Simulation summary

HSE06 on r²SCAN geometries predicts that a Ga atom (bonded to 4 O; 3.07 Å from the defect) at an O vacancy (charge +2; the missing O was bonded to 2 Ga and 1 Zn; nearest metals Zn at 2.8 Å, Ga at 3.0 Å, Ga at 3.1 Å, Ga at 3.1 Å and Zn at 3.1 Å) in InGaZnO4 (amorphous, low density, 5.24 g/cm³) (remark: such values missed their lab check; a learned potential made the glass; includes a lasting rearrangement of the glass) has a ⁷¹Ga quadrupolar coupling constant C_Q of 23.3 MHz.